First-principles data

We ran ωB97M-V//ωB97X-D3(BJ) on gaseous Se(NH2)(NHtBu) (name: amido(tert-butylamido)selenium) (remark: the ion is at best metastable) and found that its change in the cation's energy on relaxing from the neutral's geometry is -1.03 eV. When gaseous ZrCl3(dmae) (name: trichloro(2-dimethylaminoethoxo)zirconium) is calculated with ωB97M-V//ωB97X-D3(BJ), the change in the cation's energy on relaxing from the neutral's geometry (the cation is rearranged) is -1.90 eV and the change in the anion's energy on relaxing from the neutral's geometry is -0.54 eV. When gaseous S(OH)(OtBu) (name: (tert-butoxo)(hydroxo)sulfur) is calculated with ωB97M-V//ωB97X-D3(BJ), the change in the cation's energy on relaxing from the neutral's geometry is -0.62 eV.